First-principles data

Hf0.5Zr0.5O2 in the polar orthorhombic Pca2_1 structure with Al replacing 6.25% and Ge replacing 3.12% of the cations, charge-balanced by vacancies on 1.56% of the O sites, 0 GPa, one Zr15Hf14Al2GeO63 quasirandom supercell, spatially uniform +P to −P switching, tetragonal pathway by r²SCAN+rVV10 (remark: not checked against measurements; the tetragonal structure is distorted) -> activation barrier for ferroelectric switching 54.1 meV per formula unit, end-point energy difference of the switching path (final minus initial) at fixed dopant arrangement 50.0 meV per formula unit, Ps along c (ΔP/2) 38.3 μC cm⁻²
MoSi2(10-11) surface reaction HCN* → CN* + H* (hexagonal crystal structure, Si-terminated slab) by RPBE//rev-vdW-DF2 (remark: not checked against measurements; the surface itself rearranges) -> ΔEr (each adsorbed species calculated separately) 0.13 eV
Ge(100)-(2×1):H with one H bonded to each Ge of every dimer, band of the antisymmetric deformation of CH3 bonded to N (mixed with the antisymmetric deformation of CH3 bonded to C; scissor of CH2 bonded to C and N; the higher in wavenumber of 2 such; 4 modes per cell) at the reacting site after the step Ge-H* + Hf(NEtMe)4 → Ge-Hf(NEtMe)3* + HNEtMe, lateral cell size 1.3 nm² by PBEsol (remark: not checked against measurements; the product may have lower forms; rough, from few k-points) -> IR band intensity per simulation cell (sum over both field directions parallel to the surface) 34 km/mol
Al1 Pt1 (space group P2_13), isolated 0.73 nm thick (100) slab, 6 atomic layers, both surfaces Al/Pt-terminated and cleaved 0.92 Å above the next Al/Pt layer by RPBE on rescaled r²SCAN geometries (remark: this method missed its lab check on elements' work functions) -> work function 4.43 eV
a 3-atom Au cluster on Si(111), with one CH3 on each top Si atom, lowest form found, unreacted with the surface by rev-vdW-DF2 (remark: the same calculation in r2SCAN+rVV10 missed its lab check; may include a change of the surface itself) -> binding energy per atom relative to isolated adatoms (positive = bound) 1.12 eV, single-atom removal energy, referenced to an isolated adatom on the surface 1.21 eV, energy per atom relative to the bulk metal 1.82 eV, cohesive energy per atom of the adsorbed cluster, including its bonding to the surface, vs. free atoms (positive = bound) 1.55 eV
amorphous phase of HfO2, one N2 molecule, lowest-energy site in one cell, centered 1.79 Å from the nearest atom of the pristine glass, shortest contact N–O 2.26 Å by rev-vdW-DF2 on r²SCAN+rVV10 geometries (remark: not checked against measurements; a learned potential made the glass; bonds of the glass change; for the intact gas, which may also react with the glass) -> E_sol (vs. free gas, < 0 if bound) 2.15 eV
zinc-blende SiC (3C, F-43m) with 3.12% Al substitution on the Si sublattice (1.5×10²¹ dopants/cm³), periodically repeated neutral dopants, lattice constants fixed at the undoped r2SCAN values, no SOC by LAK on r²SCAN geometries (remark: not checked against measurements) -> no. of itinerant holes per dopant atom 1
a-InGaZnO (In:Ga:Zn = 2:1:1), H atom (neighbours Zn at 1.93 Å (which has 4 O), In at 2.12 Å (5 O), In at 2.19 Å (5 O); nearest O at 2.81 and 2.84 Å) at an O vacancy holding one H (charge +1; as H on metal; the missing O was bonded to 2 In and 2 Zn; nearest metals Zn at 2.0 Å, In at 2.2 Å, In at 2.2 Å, Zn at 2.5 Å and Zn at 3.5 Å) by LAK on r²SCAN geometries (remark: such values missed their lab check, which had only other elements; a learned potential made the glass) -> C_Q (e²qQ/h) of ²H -0.022 MHz, asymmetry parameter of the nuclear quadrupole interaction 0.57